Computed values

Q: What does hybrid DFT (HSE06) give for cubic YScZnIn (space group F-43m, #216)?
A: The calculated band gap is 0.00 eV.

Task: estimate the DFT-PBEsol result for BaSeBr (space group Immm) (on the lattice of BaSeI).
Answer: calculated band gap 1.93 eV

Task: estimate the DFT (LDA) result for monoclinic Ag2ZnSnS4 (space group Pc, #7) (+0.75% biaxial strain in the (001) plane).
Answer: calculated band gap 0.50 eV

Q: What does MS0 give for hexagonal NbNi2 (space group P6/mmm, #191) (at 12 GPa)?
A: The calculated band gap is 0.00 eV.

Q: What does vdW-DF-C09 give for tetragonal VZnSe2 (space group P-4m2, #115)?
A: The calculated band gap is 0.00 eV.

Q: What does hybrid DFT (HSE06) give for In2AlGaN2Sb2 (space group Pm)?
A: The calculated band gap is 0.00 eV.

Task: estimate the DFT (r2SCAN) result for triclinic Mg3HgZn2S2Se4 (space group P1, #1).
Answer: calculated band gap 1.91 eV

Task: estimate the PBEsol+D3 result for orthorhombic LaAuInGa2 (space group Imm2, #44).
Answer: calculated band gap 0.00 eV

Q: What does PBE0 give for cubic GaAl6BN8 (space group F-43m, #216) (at 3 GPa)?
A: The calculated band gap is 5.22 eV.

Q: What does hybrid DFT (HSE06) give for orthorhombic Mg5ZrPd3Zn3 (space group Imm2, #44)?
A: The calculated band gap is 0.00 eV.

Q: What does SOGGA give for TeO2 (space group Fdd2) (+2% uniaxial strain along [010], other dimensions held) (remark: doubtful: it relaxed to a cell whose proportions differ from the given one's by over 8%)?
A: The calculated band gap is 3.32 eV.
In experiments on unstrained TeO2 (P41212), the optical gap is 3.5 eV.

Q: What does r2SCAN+SOC give for Ir3Au (space group Cmmm)?
A: The calculated band gap is 0.00 eV.

Q: What does hybrid DFT (HSE06) give for orthorhombic RbAuS2 (space group Pmmm, #47) (on the lattice of KAuS2)?
A: The calculated band gap is 1.31 eV.

Q: What does optB86b-vdW give for rhombohedral In2PAs (space group R3m, #160) (+2% biaxial strain in the (0001) plane) (remark: doubtful: the gap is so narrow that the bands may be crossed or inverted)?
A: The calculated band gap is 0.03 eV.

Task: estimate the r2SCAN+D3(BJ)-ATM result for rhombohedral BaMg2As2O8 (space group R-3, #148).
Answer: calculated band gap 4.58 eV

Task: estimate the r2SCAN+D3(BJ) result for ScTeBr (space group C2/m).
Answer: calculated band gap 1.46 eV